[r²SCAN] amorphous In-Ga-Zn oxide (In:Ga:Zn = 2:3:1), In atom (bonded to 4 O; to 5 O without the defect; 2.75 Å from the defect) at an O vacancy holding one H (charge +1; as H on metal; the missing O was bonded to 2 In and 2 Ga; nearest metals Ga at 1.9 Å, In at 2.3 Å, Ga at 2.5 Å, In at 2.8 Å and Ga at 3.6 Å) (remark: not checked against measurements; a learned potential made the glass; without the cell's charged background, about 0.2 eV higher per unit of positive charge; with the core hole its sign may differ): In 1s BE shift (initial state only) vs. mean In BE of the defect-free film = 0.26 eV, initial-state contribution to the In 1s binding energy shift, referenced to the same atom with no defect present = 0.33 eV
[r²SCAN] non-crystalline In-Zn oxide of metal composition In:Zn = 1:2, In atom (bonded to 5 O; 3.38 Å from the defect) at an O vacancy with one H 2.5 Å away (charge -1; as H on metal; the missing O was bonded to 1 In and 3 Zn; the metals nearest to the vacant site are In at 1.6 Å, Zn at 1.8 Å, Zn at 1.8 Å, Zn at 2.1 Å and In at 3.4 Å) (remark: not checked against measurements; a learned potential made the glass; it may ionize in a larger cell; metals trap two of the electrons, and in HSE06 such forms are almost never as stable as charge +1; without the cell's charged background, about 0.2 eV higher per unit of positive charge; with the core hole its sign may differ): In 1s BE shift (initial state only) vs. mean In BE of the defect-free film = 0.24 eV, initial-state contribution to the In 1s binding energy shift, referenced to the same atom with no defect present = 0.09 eV
[r²SCAN] non-crystalline In-Ga oxide of metal composition In:Ga = 1:2, In atom (bonded to 6 O; to 5 O without the defect; 2.80 Å from the defect) at interstitial H (charge -1; as a hydroxyl; nearest metals Ga at 2.4 Å, Ga at 2.5 Å, Ga at 2.6 Å, Ga at 2.6 Å and In at 2.8 Å) (remark: not checked against measurements; a learned potential made the glass; metals trap two of the electrons, and in HSE06 such forms are almost never as stable as charge +1; includes a lasting rearrangement of the glass; without the cell's charged background, about 0.2 eV higher per unit of positive charge; with the core hole its sign may differ): In 1s BE shift (initial state only) vs. mean In BE of the defect-free film = -0.36 eV, initial-state contribution to the In 1s binding energy shift, referenced to the same atom with no defect present = -0.14 eV
[r²SCAN] amorphous In-Ga-Zn-O (In:Ga:Zn = 5:1:3), In atom (bonded to 5 O; 3.73 Å from the defect) at an O vacancy holding one H (charge -1; as H on metal; the missing O was bonded to 2 In and 2 Zn; nearest metals In at 1.7 Å, In at 2.0 Å, Zn at 2.3 Å, Zn at 2.9 Å and Ga at 3.6 Å) (remark: not checked against measurements; a learned potential made the glass; it may ionize in a larger cell; metals trap two of the electrons, and in HSE06 such forms are almost never as stable as charge +1; without the cell's charged background, about 0.2 eV higher per unit of positive charge; with the core hole its sign may differ): In 1s BE shift (initial state only) vs. mean In BE of the defect-free film = 0.10 eV, initial-state contribution to the In 1s binding energy shift, referenced to the same atom with no defect present = 0.04 eV
[r²SCAN] non-crystalline In-Ga oxide of metal composition In:Ga = 3:1, In atom (neighbours O at 2.08, 2.09, 2.13, 2.21, 2.21 and 2.64 Å; nearest metal Ga at 3.25 Å; 2.59 Å from the defect) at interstitial H (charge +1; as a hydroxyl; nearest metals Ga at 2.2 Å, In at 2.6 Å, In at 2.6 Å, In at 2.7 Å and In at 2.7 Å) (remark: not checked against measurements; a learned potential made the glass; without the cell's charged background, about 0.2 eV higher per unit of positive charge; with the core hole its sign may differ): In 1s BE shift (initial state only) vs. mean In BE of the defect-free film = 0.27 eV, initial-state contribution to the In 1s binding energy shift, referenced to the same atom with no defect present = 0.29 eV
[r²SCAN] amorphous InGaZnO4, In atom (bonded to 6 O; 3.49 Å from the defect) at an O vacancy holding one H (charge -1; as H on metal; the missing O was bonded to 2 In, 1 Ga and 1 Zn; nearest metals In at 1.8 Å, Zn at 1.9 Å, Ga at 2.3 Å, In at 2.6 Å and Zn at 3.0 Å) (remark: not checked against measurements; a learned potential made the glass; it may ionize in a larger cell; metals trap two of the electrons, and in HSE06 such forms are almost never as stable as charge +1; without the cell's charged background, about 0.2 eV higher per unit of positive charge; with the core hole its sign may differ): In 1s BE shift (initial state only) vs. mean In BE of the defect-free film = 0.04 eV, initial-state contribution to the In 1s binding energy shift, referenced to the same atom with no defect present = 0.07 eV
[r²SCAN] amorphous-phase In₂O₃, In atom (neighbours O at 2.10, 2.14, 2.18, 2.27, 2.32 and 2.39 Å; nearest metal In at 3.15 Å; 2.4 Å from the defect) at interstitial H (charge +1; as a hydroxyl; nearest metals In at 2.4 Å, In at 2.7 Å, In at 2.8 Å, In at 2.9 Å and In at 3.7 Å) (remark: not checked against measurements; a learned potential made the glass; without the cell's charged background, about 0.2 eV higher per unit of positive charge; with the core hole its sign may differ): In 1s BE shift (initial state only) vs. mean In BE of the defect-free film = 0.67 eV, initial-state contribution to the In 1s binding energy shift, referenced to the same atom with no defect present = 0.44 eV
[r²SCAN] non-crystalline In-Zn oxide of metal composition In:Zn = 2:1, In atom (bonded to 5 O; 3.88 Å from the defect) at an O vacancy (charge 0; the missing O was bonded to 4 In; nearest metals In at 1.7 Å, In at 2.4 Å, In at 2.5 Å, In at 2.8 Å and Zn at 3.7 Å) (remark: not checked against measurements; a learned potential made the glass; includes a lasting rearrangement of the glass; with the core hole its sign may differ): In 1s BE shift (initial state only) vs. mean In BE of the defect-free film = 0.50 eV, initial-state contribution to the In 1s binding energy shift, referenced to the same atom with no defect present = 0.13 eV
[r²SCAN] non-crystalline In-Zn oxide of metal composition In:Zn = 1:5, In atom (bonded to 5 O; 3.05 Å from the defect) at an O vacancy holding two H (charge 0; as two H on metals; the missing O was bonded to 2 In and 2 Zn; nearest metals Zn at 1.9 Å, In at 2.2 Å, In at 2.5 Å, Zn at 2.7 Å and Zn at 3.6 Å) (remark: not checked against measurements; a learned potential made the glass; with the core hole its sign may differ): In 1s BE shift (initial state only) vs. mean In BE of the defect-free film = 0.37 eV, initial-state contribution to the In 1s binding energy shift, referenced to the same atom with no defect present = 0.11 eV
[r²SCAN] non-crystalline In-Zn oxide of metal composition In:Zn = 5:1, In atom (bonded to 6 O; 3.87 Å from the defect) at an O vacancy (charge +2; the missing O was bonded to 3 In; nearest metals In at 1.9 Å, In at 2.0 Å, In at 2.2 Å, In at 3.7 Å and In at 3.9 Å) (remark: not checked against measurements; a learned potential made the glass; without the cell's charged background, about 0.2 eV higher per unit of positive charge; with the core hole its sign may differ): In 1s BE shift (initial state only) vs. mean In BE of the defect-free film = -0.15 eV, initial-state contribution to the In 1s binding energy shift, referenced to the same atom with no defect present = -0.16 eV
[r²SCAN] non-crystalline In-Zn oxide of metal composition In:Zn = 1:3, In atom (bonded to 6 O; 3.65 Å from the defect) at interstitial H (charge -1; as H on metal; nearest metals Zn at 1.6 Å, Zn at 2.4 Å, Zn at 2.4 Å, Zn at 2.7 Å and Zn at 3.2 Å) (remark: not checked against measurements; a learned potential made the glass; usually not the lowest form at this charge; includes a lasting rearrangement of the glass; without the cell's charged background, about 0.2 eV higher per unit of positive charge; with the core hole its sign may differ): In 1s BE shift (initial state only) vs. mean In BE of the defect-free film = 0.18 eV, initial-state contribution to the In 1s binding energy shift, referenced to the same atom with no defect present = -0.03 eV
[r²SCAN] amorphous In-Ga-Zn-O (In:Ga:Zn = 1:2:1), In atom (bonded to 6 O; 3.76 Å from the defect) at an O vacancy with one H 3.9 Å away (charge -1; as H on metal; the missing O was bonded to 2 Ga and 1 Zn; the metals nearest to the vacant site are Ga at 1.3 Å, Ga at 2.1 Å, In at 2.1 Å, Ga at 3.3 Å and Ga at 3.4 Å) (remark: not checked against measurements; a learned potential made the glass; metals trap two of the electrons, and in HSE06 such forms are almost never as stable as charge +1; without the cell's charged background, about 0.2 eV higher per unit of positive charge; with the core hole its sign may differ): In 1s BE shift (initial state only) vs. mean In BE of the defect-free film = -0.08 eV, initial-state contribution to the In 1s binding energy shift, referenced to the same atom with no defect present = -0.03 eV
[r²SCAN] non-crystalline In-Ga oxide of metal composition In:Ga = 2:1, In atom (bonded to 5 O; to 6 O without the defect; 2.28 Å from the defect) at an O vacancy (charge 0; the missing O was bonded to 4 In; nearest metals In at 1.8 Å, In at 2.1 Å, In at 2.3 Å, In at 2.7 Å and Ga at 3.7 Å) (remark: not checked against measurements; a learned potential made the glass; with the core hole its sign may differ): In 1s BE shift (initial state only) vs. mean In BE of the defect-free film = 0.28 eV, initial-state contribution to the In 1s binding energy shift, referenced to the same atom with no defect present = 0.20 eV
[r²SCAN] amorphous In-Ga-Zn-O (In:Ga:Zn = 1:1:2), In atom (bonded to 6 O; 2.82 Å from the defect) at interstitial H (charge -1; as a hydroxyl; nearest metals Ga at 2.3 Å, Ga at 2.4 Å, In at 2.8 Å, In at 2.8 Å and Zn at 2.9 Å) (remark: not checked against measurements; a learned potential made the glass; it may ionize in a larger cell; metals trap two of the electrons, and in HSE06 such forms are almost never as stable as charge +1; includes a lasting rearrangement of the glass; without the cell's charged background, about 0.2 eV higher per unit of positive charge; with the core hole its sign may differ): In 1s BE shift (initial state only) vs. mean In BE of the defect-free film = -0.07 eV, initial-state contribution to the In 1s binding energy shift, referenced to the same atom with no defect present = 0.06 eV
[r²SCAN] amorphous In-Ga-Zn-O (In:Ga:Zn = 4:1:1), In atom (bonded to 6 O; 3.95 Å from the defect) at interstitial H (charge +1; as a hydroxyl; nearest metals Zn at 2.5 Å, In at 2.6 Å, In at 2.6 Å, In at 3.3 Å and Zn at 3.4 Å) (remark: not checked against measurements; a learned potential made the glass; without the cell's charged background, about 0.2 eV higher per unit of positive charge; with the core hole its sign may differ): In 1s BE shift (initial state only) vs. mean In BE of the defect-free film = -0.10 eV, initial-state contribution to the In 1s binding energy shift, referenced to the same atom with no defect present = -0.05 eV
[r²SCAN] amorphous In-Ga-Zn-O (In:Ga:Zn = 3:2:1), In atom (with a share of the trapped electrons; neighbours O at 2.09, 2.10, 2.22 and 2.22 Å; nearest metal Ga at 2.70 Å; 3.15 Å from the defect) at interstitial H (charge -1; as a hydroxyl; nearest metals Ga at 2.3 Å, In at 2.3 Å, In at 2.6 Å, In at 2.9 Å and Ga at 2.9 Å) (remark: not checked against measurements; a learned potential made the glass; it may ionize in a larger cell; metals trap two of the electrons, and in HSE06 such forms are almost never as stable as charge +1; without the cell's charged background, about 0.2 eV higher per unit of positive charge; with the core hole its sign may differ): In 1s BE shift (initial state only) vs. mean In BE of the defect-free film = -0.15 eV, initial-state contribution to the In 1s binding energy shift, referenced to the same atom with no defect present = -0.04 eV
[r²SCAN] non-crystalline In-Ga oxide of metal composition In:Ga = 1:1, In atom (bonded to 6 O; 2.86 Å from the defect) at an O vacancy holding two H (charge +2; as one H on metal and a hydroxyl; the missing O was bonded to 2 In and 2 Ga; nearest metals Ga at 2.0 Å, In at 2.3 Å, Ga at 2.3 Å, In at 3.0 Å and In at 3.3 Å) (remark: not checked against measurements; a learned potential made the glass; without the cell's charged background, about 0.2 eV higher per unit of positive charge; with the core hole its sign may differ): In 1s BE shift (initial state only) vs. mean In BE of the defect-free film = -0.29 eV, initial-state contribution to the In 1s binding energy shift, referenced to the same atom with no defect present = 0.32 eV
[r²SCAN] amorphous In-Ga-Zn-O (In:Ga:Zn = 3:1:1), In atom (bonded to 6 O; 3.19 Å from the defect) at an O vacancy with one H 3.9 Å away (charge +1; as H on metal; the missing O was bonded to 1 In and 3 Zn; the metals nearest to the vacant site are Zn at 2.0 Å, Zn at 2.1 Å, Zn at 2.4 Å, In at 2.5 Å and In at 3.0 Å) (remark: not checked against measurements; a learned potential made the glass; without the cell's charged background, about 0.2 eV higher per unit of positive charge; with the core hole its sign may differ): In 1s BE shift (initial state only) vs. mean In BE of the defect-free film = 0.17 eV, initial-state contribution to the In 1s binding energy shift, referenced to the same atom with no defect present = 0.01 eV
[r²SCAN] amorphous In-Ga-Zn-O (In:Ga:Zn = 10:1:1), In atom (bonded to 5 O; to 6 O without the defect; 2.39 Å from the defect) at an O vacancy (charge +2; the missing O was bonded to 2 In and 1 Zn; nearest metals In at 2.4 Å, Zn at 2.5 Å, In at 2.6 Å, In at 3.3 Å and In at 3.6 Å) (remark: not checked against measurements; a learned potential made the glass; the structure isn't a minimum in HSE06; includes a lasting rearrangement of the glass; without the cell's charged background, about 0.2 eV higher per unit of positive charge; with the core hole its sign may differ): In 1s BE shift (initial state only) vs. mean In BE of the defect-free film = 0.32 eV, initial-state contribution to the In 1s binding energy shift, referenced to the same atom with no defect present = 0.27 eV
[r²SCAN] amorphous In-Ga-Zn oxide (In:Ga:Zn = 2:1:3), In atom (neighbours O at 1.98, 2.05 and 2.06 Å; nearest metal Ga at 3.29 Å; 2.38 Å from the defect) at an O vacancy (charge +2; the missing O was bonded to 2 In and 2 Zn; nearest metals In at 2.4 Å, In at 2.4 Å, Zn at 2.6 Å, Zn at 3.4 Å and Zn at 3.5 Å) (remark: not checked against measurements; a learned potential made the glass; without the cell's charged background, about 0.2 eV higher per unit of positive charge; with the core hole its sign may differ): In 1s BE shift (initial state only) vs. mean In BE of the defect-free film = 1.46 eV, initial-state contribution to the In 1s binding energy shift, referenced to the same atom with no defect present = 1.19 eV
[r²SCAN] amorphous In-Ga-Zn oxide (In:Ga:Zn = 5:1:6), In atom (bonded to 4 O and 1 H; to 5 O without the defect; 2.02 Å from the defect) at interstitial H (charge -1; as H on metal; nearest metals Zn at 1.6 Å, In at 2.0 Å, In at 3.3 Å, In at 3.3 Å and Zn at 3.4 Å) (remark: not checked against measurements; a learned potential made the glass; usually not the lowest form at this charge; without the cell's charged background, about 0.2 eV higher per unit of positive charge; with the core hole its sign may differ): In 1s BE shift (initial state only) vs. mean In BE of the defect-free film = 0.17 eV, initial-state contribution to the In 1s binding energy shift, referenced to the same atom with no defect present = 0.53 eV
[r²SCAN] amorphous In-Ga-Zn-O (In:Ga:Zn = 1:4:1), In atom (bonded to 6 O; 2.77 Å from the defect) at an O vacancy with one H 2.6 Å away (charge -1; as H on metal; the missing O was bonded to 1 In and 2 Ga; the metals nearest to the vacant site are Ga at 1.4 Å, In at 1.9 Å, Ga at 2.1 Å, Zn at 3.1 Å and Ga at 3.4 Å) (remark: not checked against measurements; a learned potential made the glass; metals trap two of the electrons, and in HSE06 such forms are almost never as stable as charge +1; without the cell's charged background, about 0.2 eV higher per unit of positive charge; with the core hole its sign may differ): In 1s BE shift (initial state only) vs. mean In BE of the defect-free film = -0.29 eV, initial-state contribution to the In 1s binding energy shift, referenced to the same atom with no defect present = -0.04 eV
[r²SCAN] amorphous In-Ga-Zn-O (In:Ga:Zn = 2:1:2), In atom (bonded to 5 O; 2.72 Å from the defect) at interstitial H (charge -1; as a hydroxyl; nearest metals In at 2.6 Å, In at 2.7 Å, Ga at 2.7 Å, In at 2.8 Å and In at 3.0 Å) (remark: not checked against measurements; a learned potential made the glass; it may ionize in a larger cell; metals trap two of the electrons, and in HSE06 such forms are almost never as stable as charge +1; includes a lasting rearrangement of the glass; without the cell's charged background, about 0.2 eV higher per unit of positive charge; with the core hole its sign may differ): In 1s BE shift (initial state only) vs. mean In BE of the defect-free film = 0.44 eV, initial-state contribution to the In 1s binding energy shift, referenced to the same atom with no defect present = 0.01 eV
[r²SCAN] amorphous In-Zn oxide (In:Zn = 1:1), In atom (bonded to 6 O; 3.80 Å from the defect) at an O vacancy (charge 0; the missing O was bonded to 2 In and 2 Zn; nearest metals In at 1.7 Å, In at 2.0 Å, Zn at 2.1 Å, Zn at 2.5 Å and In at 3.6 Å) (remark: not checked against measurements; a learned potential made the glass; with the core hole its sign may differ): In 1s BE shift (initial state only) vs. mean In BE of the defect-free film = 0.21 eV, initial-state contribution to the In 1s binding energy shift, referenced to the same atom with no defect present = -0.03 eV
[r²SCAN] amorphous In-Ga-Zn-O (In:Ga:Zn = 1:3:2), In atom (bonded to 6 O; 2.72 Å from the defect) at an O vacancy (charge +2; the missing O was bonded to 1 In, 2 Ga and 1 Zn; nearest metals In at 2.0 Å, Ga at 2.3 Å, Zn at 2.4 Å, Ga at 2.4 Å and In at 2.7 Å) (remark: not checked against measurements; a learned potential made the glass; includes a lasting rearrangement of the glass; without the cell's charged background, about 0.2 eV higher per unit of positive charge; with the core hole its sign may differ): In 1s BE shift (initial state only) vs. mean In BE of the defect-free film = 0.27 eV, initial-state contribution to the In 1s binding energy shift, referenced to the same atom with no defect present = 0.23 eV